First-principles data

The (0001) surface of MgZn2-type ScRe$_2$ (terminated by half a plane of Re, with Sc beneath) was studied in r2SCAN, where its work function φ equals 2.93 eV.